Calculated properties

- Ga2AlN3 (I-4m2), lattice parameters set to In2AlN3 values: r2SCAN meta-GGA harmonic mean of the directional hole effective masses 0.324 m_0
- Ti2InC MAX phase, +2% equibiaxial strain in (0001): DFT (PBEsol) volume 15.1 Å³ per atom
- TaWMoP3 (P3m1): DFT (PBEsol) enthalpy of formation -0.75 eV atom⁻¹
- zinc-blende ZnO: PW91 (remark: doubtful: it includes the strain energy of another functional's geometry) total energy per atom referenced to the wurtzite (B4) structure 7.09 meV/atom
- ordered CaTe0.5S0.5 (P4/mmm): revPBE electron effective mass 0.33 m_0
- NiAs-type palladium monotelluride, -1.5% equibiaxial strain in (0001): DFT (PBEsol) near-Fermi-level density of states (DOS, window half-width ≈ 0.2 eV) 0.496 states/eV per atom, mean Fermi speed 5.841 10⁵ m/s, direction-averaged Drude plasma frequency 5.762 eV, ωp (basal plane) 5.190 eV, ωp ∥ c 6.763 eV, direction-averaged ρλ 9.893 10⁻¹⁶ Ω m²
- L12 PdCu3 (Pm-3m), -0.8% biaxial strain in the (001) plane: r2SCAN meta-GGA c-axis resistivity scaling figure of merit (ρ0λ) 7.931 10⁻¹⁶ Ω m², E_strained − E_unstrained 0.850 meV/atom, mean in-plane normal stress in the tension-positive convention -1.385 GPa
- TiMoC (R3m): DFT (PBEsol) enthalpy of formation -0.47 eV atom⁻¹